Calculated properties

DD-r2SCANH with spin-orbit coupling predicts that tetragonal AgAuF4 (silver tetrafluoroaurate) (space group I4/mcm) has a calculated electronic band gap of 5.08 eV.
rev-vdW-DF2 predicts that tetragonal K5Ag2Se2Cl3 (space group I4/mmm) has a V/N of 28.6 Å³ per atom.